Simulation summary

Q: What does PBEsol+D3 give for a sheet of LaH2Cl [R-3m] (2 layers)?
A: The ionisation energy is 5.88 eV.